First-principles data

Calculations on Cr on Zn's site in wurtzite ZnO in P63mc (charge +2, 2 unpaired electrons, no free-carrier scattering, averaged over directions) with HSE06 (partly with r2SCAN force constants) + T-matrix and Boltzmann transport (remark: the same calculation in r2SCAN missed its lab check on dopants that give free carriers; the defect's scattering is probably a little low; leaves out scattering by the defect's spin or reorientation) yield a n_defect for a 10% reduction in κL at 300 K of 2.8e+19 cm^-3 and a n_defect for a 50% reduction in κL at 300 K of 4.3e+20 cm^-3.

Calculations on tungsten on a lattice site in cubic diamond (C) (charge state +2, off-center W, free-carrier scattering neglected) with HSE06 (partly with r2SCAN force constants) + T-matrix and Boltzmann transport (remark: the same calculation in r2SCAN missed its lab check on dopants that give free carriers; from a small supercell, whose images affect the defect strongly) yield a n_defect for a 10% reduction in κL at 300 K of 6.4e+17 cm^-3 and a n_defect for a 50% reduction in κL at 300 K of 9.9e+18 cm^-3.

Calculations on lead incorporated on the magnesium sublattice in MgO (q = +2, no scattering by free electrons or holes) with PBEsol (partly with r2SCAN force constants) + T-matrix and Boltzmann transport (remark: the same calculation in r2SCAN missed its lab check on dopants that give free carriers; the defect's scattering is probably a little low) yield a n_defect for a 10% reduction in κL at 300 K of 1.3e+19 cm^-3 and a n_defect for a 50% reduction in κL at 300 K of 2e+20 cm^-3.

With r2SCAN + T-matrix and Boltzmann transport, we obtain for a zinc interstitial in β-Si3N4 (defect charge q = 0, orientation-averaged) (remark: this method missed its lab check; this method makes the pure crystal's conductivity far too high; a defect's relative effect may be much too large; rough, as an atom is too loosely held to be harmonic) a n_defect for a 10% reduction in κL at 300 K of 9.6e+18 cm^-3 and a n_defect for a 50% reduction in κL at 300 K of 1.5e+20 cm^-3.